First-principles data

TlInS2 in R-3m, rhombohedral / G₀W₀@r2SCAN (with r2SCAN's spin-orbit coupling added) / calculated G0W0+SOC direct–fundamental gap difference 0.55 eV